RuCp2 adsorbed on bare Si(100), with buckled dimers (p(2×2)), coverage 0.85 per nm², intact by CCSD(T)-corrected RPA+rSE//r²SCAN+rVV10 (remark: not checked against measurements; partly dissociated, with a bond stretched by over 18%) → adsorption energy (negative if bound) -2.28 eV
CF adsorbed on amorphous HfO2 with 6.7 OH per nm², coverage 0.84 per nm², intact by HSE06-D3//r²SCAN+rVV10 (remark: not checked against measurements; one small patch, and a learned potential made the glass; at best metastable, as a reacted form is lower in r2SCAN+rVV10; a bond of the surface opens) → adsorption energy (negative if bound) -2.58 eV
HfCl4 on the clean, siloxane-closed (0001) surface of α-quartz SiO2, molecularly adsorbed at 0.70 per nm² by ωB97M-V//r²SCAN+rVV10 (remark: not checked against measurements) → adsorption energy (negative if bound) -0.44 eV
Hf(NEt2)4 adsorbed on β-Si3N4(0001) with 6.0 NH2 and 6.0 NH per nm², molecularly adsorbed at 0.67 per nm² by rev-vdW-DF2//r²SCAN+rVV10 (remark: not checked against measurements) → adsorption energy (negative if bound) -0.83 eV
IrF6 adsorbed on Ir(111) precovered with 5.8 F per nm², 1.03 nm² cell by rev-vdW-DF2 (remark: this method missed its lab check on clean surfaces) → adsorption energy (negative if bound) -2.22 eV, change in adsorption energy from the clean surface (positive if weaker) 0.12 eV
EtSH adsorbed on Ru(0001), with a quarter layer of O in hcp hollows (2×2), coverage 0.99 per nm², intact by RPA@PBEsol//r²SCAN+rVV10 (remark: not checked against measurements) → adsorption energy (negative if bound) -1.41 eV
HfCl4 on Ge(111) whose top Ge atoms each carry one H, molecularly adsorbed at 0.80 per nm² by ωB97M-V//r²SCAN+rVV10 (remark: not checked against measurements) → adsorption energy (negative if bound) -0.48 eV
SiMe3(NHSiMe3) adsorbed on fluorinated monoclinic ZrO2(-111), with 18.0 F per nm², molecularly adsorbed at 0.75 per nm² by ωB97M-V//r²SCAN+rVV10 (remark: not checked against measurements; the surface is metastable, as it has a lower form; a bond of the surface opens) → adsorption energy (negative if bound) -0.93 eV